Calculated properties

Task: estimate the r2SCAN-D4/SMD//B3LYP-D4 result for the aqueous oxidation of the Si-Si bond of SiF3-SiH2PH2 (a cluster model of phosphorus-doped silicon) by H2O2 (with 3 extra water molecules treated explicitly, 1 mol L⁻¹ etchant, oxidation via a multistep mechanism) (remark: this method missed its lab check; in ωB97M-V/SMD it lies below a neighboring minimum, so is no barrier from that side).
Answer: ΔG(separated reactants → TS2) at 25 °C (H transfer) 15.7 kJ/mol

Task: estimate the r2SCAN+rVV10 result for AsH3 adsorbed on hydroxylated bixbyite Y2O3(111), with 3.1 bridging OH per nm² (coverage 0.52 per nm², intact).
Answer: shortest bond from adsorbate As to surface Y 3.35 Å and largest change in As-H bond length on adsorption 0.005 Å

Task: estimate the DD-r2SCAN result for a defect pair of As on a lattice site and Cl at an interstitial site (As_{Si}–Cl_{i}) in diamond cubic Si (total magnetic moment 0 μB for q = +2 and 1 μB for q = +1) (remark: one charge is never the lowest (negative U); the pair isn't bound at some charges; such values missed their lab check).
Answer: emission FWHM at 0 K for electron capture in charge state +2 0.11 eV and FWHM at 0 K of the luminescence from hole capture by a centre of charge +1 0.19 eV

Task: estimate the DD-PBE0 on HSE06 geometries result for a defect pair of Se substituting for As and H at an interstitial site (Se_{As}–H_{i}) in zinc-blende GaAs (space group F-43m) (charge +1, spin 1/2, about C3v symmetry, nucleus: As with 4 Ga at 2.42 to 2.46 Å, 3.63 Å from the atom with the most spin, mean of 3 alike) (remark: this charge is never the stable one).
Answer: ⁷⁵As nuclear quadrupole coupling constant 12.7 MHz and Voronoi atomic spin population ρ 0.009 electrons

Q: What does PBEsol ΔSCF on r2SCAN+rVV10 geometries give for an O atom (in C3H9O4Si; bonded to 2 O) of the adsorbed product of the step O-SiHMe(OEt)* + O3 → O-SiMe(OEt)(OOOH)* (earlier: SiHMe(OEt)2 binds at O-H and loses OEt as EtOH) on α-cristobalite SiO2 (101) with silanol number α_OH = 4.9 nm⁻² (single silanols) (0.61 nm⁻² coverage) (remark: its lab check passed, but had no case like this; the product may have lower forms; less sure, as electrons probably drifted into a level that the hole pulls down)?
A: The O 1s core-level binding energy (CLBE, from the surface's pre-adsorption vacuum level, aligned to one measured peak) is 541.09 eV and the E_B(O 1s) − E_B(substrate O 1s) is 3.15 eV.

Q: What does r2SCAN+rVV10 give for the band of the Hf-Cl stretch of Cl bonded to Hf (mixed with the Hf-N stretch of NH2 bonded to Hf and Si; one mode per cell) at the reacting site after the step N-H* + HfCl4 → N-HfCl3* + HCl on amorphous Si3N4 surface terminated with 4.3 NH2 and 4.3 NH groups per nm² (1.2 nm² per periodic cell) (remark: one small patch, and a learned potential made the glass; the product may have lower forms)?
A: The average bond length for the stretching mode is 2.341 Å and the longitudinal interatomic force constant (Cartesian IFC) of the bond is 13.2 eV/Å².

Q: What does RPBE//rev-vdW-DF2 give for the reaction CHCHCCCHCHCC* + O* → CCHCCCHCHCC* + OH* on Rh(100) (remark: not checked against measurements)?
A: The ΔE_rxn (species adsorbed separately) is -0.02 eV.

Task: estimate the HSE06+D3(BJ) result for W on Hf's site near the interface of amorphous HfO2 on monolayer WSe2 (1.8 Å into the amorphous HfO2 from interface 1, at a site bonded to 5 O) (remark: one site in one model; includes a wider rearrangement of the stack; this method missed its lab check; includes rebonding).
Answer: vertical transition level ε_v(0 → +1) above the monolayer WSe2 valence band maximum -0.02 eV, ionic relaxation energy in charge state +1 after a vertical transition from charge state 0 1.44 eV and ΔQ (+1/0) 36.0 amu^½ Å

Task: estimate the LAK on r2SCAN geometries result for InGaZnO4 (R3m) with B on 25% of the Zn sites (3.1×10²¹ cm⁻³) (crystal with Ga and Zn in separate layers, periodic array of neutral dopants, at the undoped r2SCAN lattice, site symmetry m, no spin-orbit coupling) (remark: not checked against measurements; the host is distorted throughout the cell; another form is close in energy, and other methods may prefer it).
Answer: Fermi energy measured from the bottom of the conduction band for rigid filling of the undoped host bands with as many electrons 1.952 eV and electronic density of states at E_F from the undoped band structure, rigidly filled with the same number of conduction electrons 3.4e+21 per eV per cm³

Task: estimate the LAK on r2SCAN geometries result for an O atom (of a hydroxyl; neighbours Zn at 2.06 Å (which has 4 O), In at 2.08 Å (5 O), Zn at 2.14 Å (5 O); H at 1.037 Å; 1.04 Å from the defect) at interstitial H (charge +1; as a hydroxyl; nearest metals In at 2.4 Å, Zn at 2.4 Å, Zn at 2.5 Å, Zn at 2.6 Å and Zn at 2.7 Å) in amorphous indium gallium zinc oxide with an atomic ratio of In:Ga:Zn = 2:1:3 (remark: such values missed their lab check; a learned potential made the glass).
Answer: oxygen-17 quadrupolar coupling C_Q 3.69 MHz and η_Q 0.68

Q: What does PBEsol ΔSCF on r2SCAN+rVV10 geometries give for a surface Ti atom (bonded to 5 O, and to S of the adsorbate; 0.8 Å below the adsorbate-free surface's top heavy atom) beside intact adsorbed thiophene on bare (101) surface of anatase TiO2 (0.86 nm⁻² coverage) (remark: its lab check passed, but had no case like this; less sure, as electrons probably drifted into a level that the hole pulls down; less sure for a transition metal in a compound)?
A: The E_B(Ti 2p3/2) − E_B(substrate Ti 2p3/2) is -0.10 eV.

Q: What does r2SCAN+rVV10 give for GaN(10-10), with one NH2 on each top Ga and one H on each top N, after replacing 2.0 NH2 per nm² by F (0.99 nm² cell) (remark: from a provisional projection)?
A: The mean F-Ga ICOHP for added F bonded to 1 Ga is -6.54 eV and the average covalent bond order ICOBI between F and Ga for newly added F bonded to 1 Ga is 0.59.

Q: What does optB88-vdW//rev-vdW-DF2 give for the reaction Ir(EtCp)(CO)2* → Ir(cyclo[C(CHCH3)CHCHCHCH])(CO)2* + H* on Ir(111) precovered with 1.9 (EtCp) per nm² (slab cell with a surface area of 1.61 nm²) (remark: the same calculation in rev-vdW-DF2 missed its lab check on clean surfaces' barriers)?
A: The apparent activation barrier, referenced to the gas-phase reactant is -2.54 eV and the transition-state energy relative to that on the clean surface, both referenced to the gas phase is 0.45 eV.

Task: estimate the HSE06 on r2SCAN geometries result for an O atom (bonded to 1 In and 2 Ga; 3.91 Å from the defect) at interstitial H (charge -1; as H on metal; nearest metals Ga at 1.5 Å, In at 2.3 Å, Ga at 2.3 Å, Ga at 3.5 Å and Ga at 3.5 Å) in In-Ga-O in the amorphous phase (In:Ga at. ratio 1:5) (remark: such values missed their lab check; a learned potential made the glass; usually not the lowest form at this charge; includes a lasting rearrangement of the glass; the sign means little, as η is near 1).
Answer: oxygen-17 quadrupolar coupling C_Q 4.62 MHz

Task: estimate the r2SCAN+rVV10 result for one C atom on free-standing graphene with a divacancy whose 4 rim atoms are replaced by N (at the transition state for passing through) (remark: changing places with one of the sheet's atoms may be far easier).
Answer: highest harmonic wavenumber of the guest with the sheet frozen 1048 cm^-1, ω_harm of the guest (2nd highest mode, fixed sheet) 821 cm^-1 and guest harmonic frequency ω (mode 3 in descending order, sheet held stationary) 134 cm^-1

Q: What does LAK on r2SCAN geometries give for hafnium-doped c-SrTiO3 (Pm-3m) (Hf on 6.25% of Ti sites, 1.0×10²¹ Hf atoms per cm³) (periodically repeated neutral dopants, lattice constants fixed at the undoped r2SCAN values, no SOC) (remark: not checked against measurements; forms that distort the whole host were lower)?
A: The electron–dopant coupling strength (RMS matrix element × cell volume, Δk = 0.80 Å⁻¹, 0.09 eV from the CB edge) is 75 eV Å³.

Q: What does binary-encounter-Bethe (BEB) theory on G0W0 levels//ωB97X-D3(BJ) give for gaseous CH2(SiMe3)2 (name: bis(trimethylsilyl)methane) (remark: not checked against measurements)?
A: The k_ion (Maxwellian electrons, k_BT = 2 eV) is 6.1e-16 m³/s, the k_ion (Maxwellian electrons, k_BT = 3 eV) is 5.6e-15 m³/s, the k_ion (Maxwellian electrons, k_BT = 5 eV) is 3.9e-14 m³/s and the k_ion (Maxwellian electrons, k_BT = 10 eV) is 2.1e-13 m³/s.

Q: What does PBEsol give for in-plane O diffusion at the Ir(111)/TiN(111) coincidence interface (Ti-terminated TiN) (16:13 heterointerface supercell, azimuthal angle 13.9°, misfit strain of 0.8% and 0.8% accommodated in TiN) (remark: the same calculation in r2SCAN missed its lab check; an idealized interface)?
A: The barrier to interstitial diffusion of O along [-101] is 1.47 eV and the barrier to interstitial diffusion of O along [1-21] is 1.47 eV.

Q: What does PBE0-D3(BJ)//ωB97X-D3(BJ) give for the gas-phase abstraction Ga(CH3)3 + CF3 → Ga(CH2)(CH3)2 + CHF3?
A: The heat of reaction ΔH at 298 K is -21.8 kJ/mol.

Task: estimate the HISS result for a Zn vacancy with added 2 H near the interface of amorphous Al2O3 on ZnO(11-20) (z = 2.3 Å into ZnO, with z = 0 at interface 1) (remark: one site in one model; the defect moves or rebonds away from this site; not checked against measurements).
Answer: binding energy of 2 H relative to free atoms (positive = bound), in charge state +2 before and after 10.26 eV and energy released on binding 2 free H atoms, E_F = E_VBM of ZnO 10.26 eV

Q: What does HISS give for a Si vacancy near the Si2N2O/Si(001) interface (2.3 Å on the Si side of interface 1, site bonded to 4 Si atoms) (remark: one site in one model; a nearby site is lower; a lower state of another sort isn't counted; includes a wider rearrangement of the stack; the same calculation in HSE06 missed its lab check)?
A: The ε(+1/0) − E_VBM, Si is 1.01 eV.

Q: What does rev-vdW-DF2 give for the reaction SiH2I2* → SiH2I* + I* on Co/Si-terminated CoSi(100) precovered with 1.3 iPr-amd per nm² (1.56 nm² cell, iPr-amd: N,N'-diisopropylacetamidinate) (remark: this method missed its lab check on clean surfaces' barriers; the clean surface's cell may differ in width)?
A: The transition-state energy relative to that on the clean surface, both referenced to the gas phase is 0.92 eV.

Task: estimate the r²SCAN result for a single interstitial Rh atom in a-AlN (electron chemical potential at midgap) (remark: not checked against measurements; a learned potential made the glass; no lower charge was tried).
Answer: charge state with the lowest formation energy -1 e

Q: What does PBEsol give for the W-decorated Σ9 (221)[1-10] symmetric tilt grain boundary in bcc Mo (segregant areal density 1.12 nm^-2) (remark: the same calculation in r2SCAN missed its lab check; the solute's site lies off the boundary plane)?
A: The E_seg at the most stable site (reference: most stable site in bulk Mo, negative = bound) is 0.00 eV.